First-principles data

perovskite compound CaZrO3, (001)-oriented film under -1% biaxial strain, space group P21/m / GGA-PBEsol (remark: not checked against measurements) / lowest Γ-point optical phonon frequency (20-atom cell, no LO-TO splitting): 84 cm⁻¹ / frequency of the highest zone-center optical mode (20 atoms per cell, no LO/TO splitting): 770 cm⁻¹
superlattice of alternating rutile TiO2 and HfO2 layers in the (001) orientation, fully relaxed P21/c cell, repeat of 2 + 1 cation layers / GGA-PBEsol (remark: not checked against measurements; the rutile cell can't hold a distortion that may lower it; functionals give different space groups) / lowest Γ-point optical phonon frequency (36-atom cell, no LO-TO splitting): 45 cm⁻¹ / frequency of the highest zone-center optical mode (36 atoms per cell, no LO/TO splitting): 800 cm⁻¹